r2SCAN meta-GGA run on BeCd2MgS4 (Pm, monoclinic) finished: lowest optical phonon at the zone centre (negative if imaginary) = 40.59 cm⁻¹, mean electronic relative permittivity = 4.866, long-wavelength refractive index (mean over directions) = 2.206
r2SCAN meta-GGA run on GaInS2 (P21/m, monoclinic), under biaxial strain of +1.6% in the (010) plane finished: volume = 29 Å³/atom
DFT (PBEsol) run on Sn2Ge3C (P3m1, trigonal) finished: elastic Debye temperature = 298.4 K
SCAN run on ScMgNO (P4/mmm, tetragonal), -2.4% axial strain in the [001] direction finished: calculated band gap = 1.3 eV
r2SCAN+SOC run on ZnIrY (Cmcm, orthorhombic) finished: density of states within about 0.2 eV of the Fermi level = 0.450 states/eV per atom
r2SCAN meta-GGA run on Hf4CN3 (P-3m1, trigonal), in the unit cell of Nb4CN3 finished: mean distance to the nearest neighbour = 2.199 Å, mean distance from the Hf site to its 6 nearest neighbours = 2.217 Å
DFT (PBEsol) run on Ag6TeO6 (R-3, rhombohedral) finished: bulk modulus = 69 GPa
HSE06 hybrid DFT run on InAu2AsS4 (P1), on the lattice of InAu2AsSe4 finished: calculated band gap = 2.0 eV
HISS+SOC run on PbSn3Se4 (Cmmm) finished: calculated band gap = 0.0 eV
WC run on BaCaAuGa (R3m) (remark: doubtful) finished: mean Fermi velocity = 3.481 10⁵ m/s
HSE06 hybrid DFT run on Cd4MgTe5 (I-4m2, tetragonal) finished: calculated band gap = 1.8 eV
PET-MAD-S 1.6 (machine-learned potential) run on CuCaP (P63/mmc, hexagonal) finished: lowest optical phonon at the zone centre (negative if imaginary) = 104.1 cm⁻¹